Q: What does MS-PBEl give for the (1 0 0) surface of KP (P212121, no. 19) (t_film = 12.0 Å) (remark: doubtful: it includes the strain energy of another functional's geometry)?
A: The surface energy per unit area is 0.36 J/m^2.

Q: What does hybrid DFT (HSE06) give for Al3GaN6Sc2 (P4mm, no. 99)?
A: The computed maximum gap around the Fermi energy is 1.869 eV and the computed ε(lowest unoccupied) − ε(highest occupied) is 1.869 eV.

Q: What does DFT (r2SCAN) give for a Cu-on-Co substitution (CuCo) in CoSb3Zr5 (P63/mcm, no. 193) (site fraction 1/4)?
A: The a-axis length is 8.620 angstrom, the c is 5.793 angstrom, the average distance from the impurity site to the 8 nearest atoms is 2.750 angstrom and the change in cell volume per atom is 0.171 %.

Task: estimate the vdW-DF3-opt2 result for a neutral missing Ag atom (VAg) in AgRh2Sc3 (P4/mmm, no. 123) (24-site supercell).
Answer: density of electronic states g(E) within roughly 0.4 eV on either side of the Fermi level 0.709 states/eV per atom

Q: What does HSE06+D3(BJ) give for a Sn-on-Sb substitution (SnSb) in Bi2S3Sb2 (R-3m, no. 166) (site fraction 1/8)?
A: The computed ε(lowest unoccupied) − ε(highest occupied) is 0.000 eV.

Task: estimate the DFT (r2SCAN) result for MnPtSeS3 (Pm) (remark: not the ground state).
Answer: maximum local spin moment 3.238 μB

Task: estimate the hybrid DFT (HSE06) result for Ba3O5Ru (Immm, no. 71).
Answer: maximum local spin moment 0.270 μB

Task: estimate the PET-OMAD-S (machine-learned potential) result for AgAl6Sr (P4/mmm, no. 123).
Answer: c44 34.89 GPa, VRH Poisson's ratio 0.292, speed of sound (longitudinal, polycrystalline) 5.283 km/s, polycrystalline transverse sound velocity 2.862 km/s and Debye temperature (elastic) 347.6 K